Calculated properties

| Crystal | Symmetry | Functional | Result |
|---|---|---|---|
| orthorhombic LiCo₃O₅ | Cmcm | r2SCAN+U | mass density 5.14 g/cm3; energy above the lowest-energy combination of other phases 173 meV per atom |
| tetragonal Ta₅GaB₂ | I4/mcm | PBE | mass density 14.30 g/cm3; energy above the lowest-energy combination of other phases 6 meV per atom; E_coh per atom 7.48 eV/atom; total density of states (TDOS) at E_F 0.46 per eV per atom |
| tetragonal TaO₂F | P4/mmm | r2SCAN | mass density 6.37 g/cm3; E_coh per atom 6.75 eV/atom |
| tetragonal LiTl₂ | I4/mmm | r2SCAN | mass density 9.55 g/cm3; energy above the lowest-energy combination of other phases 28 meV per atom; E_coh per atom 2.05 eV/atom; total density of states (TDOS) at E_F 0.32 per eV per atom |